First-principles data

[r²SCAN-D4//ωB97X-D3(BJ)] gas-phase dissociative electron attachment e⁻ + PHEt → PEt + H⁻ (remark: not checked against measurements): thermochemical threshold energy at 0 K = 2.49 eV
[CCSD(T)//ωB97X-D3(BJ)] Cl⁻ + Ta channel in DEA to gaseous TaCl (remark: not checked against measurements; a ground state's spin is unsure; an atom's spin-orbit lowering may be too small): thermochemical threshold energy at 0 K = 0.76 eV
[ωB97M-V//ωB97X-D3(BJ)] gas-phase ion-pair formation e⁻ + PMe2(OtBu) → PMe2⁻ + OtBu⁺ (rearranged) + e⁻ (remark: not checked against measurements): thermochemical threshold energy at 0 K = 8.93 eV
[B2GP-PLYP-D3(BJ)//ωB97X-D3(BJ)] gas-phase dissociative electron attachment e⁻ + PhCF3 → Ph⁻ + CF3, parent molecule: trifluoromethylbenzene (remark: not checked against measurements): thermochemical threshold energy at 0 K = 3.61 eV
[B2GP-PLYP-D3(BJ)//ωB97X-D3(BJ)] gas-phase dissociative electron attachment e⁻ + Ti(SMe)4 → Ti(SMe)3 + SMe⁻ (remark: not checked against measurements): thermochemical threshold energy at 0 K = 1.67 eV
[B2GP-PLYP-D3(BJ)//ωB97X-D3(BJ)] e + SnF(OH) → F + Sn(OH)+ + 2e (dissociative ionization, gas phase) (remark: not checked against measurements): thermochemical threshold energy at 0 K = 11.96 eV
[B2GP-PLYP-D3(BJ)//ωB97X-D3(BJ)] gas-phase dissociative electron attachment e⁻ + SnMe2Br → SnMe2 + Br⁻ (remark: not checked against measurements): thermochemical threshold energy at 0 K = -0.80 eV
[B2GP-PLYP-D3(BJ)//ωB97X-D3(BJ)] gas-phase ion-pair formation e⁻ + MoCpH(CO)2 → MoCpH(CO)⁻ + CO⁺ + e⁻ (remark: not checked against measurements; a ground state's spin is unsure): thermochemical threshold energy at 0 K = 14.83 eV